Calculated properties

* CsLiTe (space group P-6m2): r2SCAN effective mass of electrons 0.32 mₑ
* Al2LuYO6 (space group R-3): r2SCAN effective mass of electrons 0.46 mₑ
* CaPbCdO2Br2 (space group Cm): PBEsol effective mass of electrons 0.65 mₑ
* Na3ClF2 (space group P-3m1): LDA effective mass of electrons 0.50 mₑ
* HgK2Se (space group Fm-3m): r2SCAN effective mass of electrons 0.40 mₑ
* Cs2RbInF4 (space group P2/m): vdW-DF2 effective mass of electrons 0.63 mₑ
* AlInS3 (space group R3c): PBEsol effective mass of electrons 0.14 mₑ
* Y2ZnGeO6 (space group R-3): PBEsol effective mass of electrons 0.49 mₑ
* LuSi2TaO8 (space group I-4): r2SCAN+rVV10 (remark: doubtful) effective mass of electrons 5.42 mₑ
* Ge5S2Se2Te (space group R3m): HSE06 effective mass of electrons 0.24 mₑ
* Ga2CdSe2 (space group R-3m): r2SCAN (remark: doubtful) effective mass of electrons 0.15 mₑ
* Mg6SSe5 (space group C2/m): PBEsol (remark: doubtful) effective mass of electrons 0.29 mₑ